First-principles data

YNiSi (space group Pnma) by PBE → formation energy -0.83 eV/atom
cubic PTO (space group Pm-3m), input space group Pmmm, No. 47 by PBEsol → formation energy -2.40 eV/atom [experiment: PbTiO3 (tetragonal, P4mm): formation enthalpy = -1145.2 kJ/mol (298 K)]
CsNdNi4As4 (space group C2/m) by PBEsol → formation energy -0.47 eV/atom
FeRu (space group Pm-3m) by PBEsol (remark: not the ground state) → formation energy 0.21 eV/atom
In2Te5 (diindium pentatelluride) (space group I4/m) by PBE → formation energy -0.23 eV/atom [experiment: In2Te5 (phase not stated): formation enthalpy = -175.3 kJ/mol, or -0.2596 eV/atom (298.15 K)]
MgAgCd2 (space group Fm-3m) by PET-OMat-S (machine-learned potential) → formation energy -0.08 eV/atom
PtNi3Si4 (space group Pm) by LDA (remark: doubtful: it includes the strain energy of another functional's geometry) → formation energy -0.59 eV/atom
Zr4InAlC2 (space group P-6m2) by SevenNet-0 (machine-learned potential) → formation energy -0.71 eV/atom
Tl2MnO2F (space group C2/m) by PBE+U → formation energy -1.53 eV/atom
Ti2RuSeS2 (space group C2) by PBEsol → formation energy -0.97 eV/atom
Pt3PdSi4 (space group Pm) by PET-OMat-S (machine-learned potential) → formation energy -0.64 eV/atom
AuBiIn (space group F-43m) by PET-OMAD-S (machine-learned potential) → formation energy -0.10 eV/atom
Mo2CoNiSi2 (space group R-3m) by LDA → formation energy 0.02 eV/atom
WMo2ReS8 (space group Pmm2) by r2SCAN (remark: doubtful: it includes the strain energy of another functional's geometry) → formation energy -0.83 eV/atom
AgCu7O4 (space group P2/m) by r2SCAN (remark: doubtful: it includes the strain energy of another functional's geometry) → formation energy -0.47 eV/atom
Nb2TiN3 (space group P2/m) by PET-OMat-S (machine-learned potential) → formation energy -1.20 eV/atom
Hf2Zr3N5 (space group R-3m) by r2SCAN+rVV10+SOC (remark: doubtful: it includes the strain energy of another functional's geometry) → formation energy -2.00 eV/atom
CaCo2C2O7 (space group R32) by PBE+U → formation energy -1.93 eV/atom
AlB2N3 (space group Amm2) by PET-OMat-S (machine-learned potential) (remark: doubtful: it includes the strain energy of another functional's geometry) → formation energy -0.73 eV/atom
La2RuAl8 (space group P4/mmm) by PBEsol (remark: doubtful: it includes the strain energy of another functional's geometry) → formation energy -0.39 eV/atom
In3Ga2N2As3 (space group R3m) by SevenNet-0 (machine-learned potential) → formation energy 0.06 eV/atom
tetragonal LiH2N by r2SCAN (remark: doubtful: it includes the strain energy of another functional's geometry) → formation energy -0.58 eV/atom [experiment: formation enthalpy = -179.5 kJ/mol, or -0.4651 eV/atom (single crystal, 298 K)]
Pd2CuSn (space group P21/m) by PBE (remark: doubtful: it includes the strain energy of another functional's geometry) → formation energy -0.35 eV/atom
Cu2ScGaO4 (space group P312) by WC (remark: doubtful: it includes the strain energy of another functional's geometry) → formation energy -1.89 eV/atom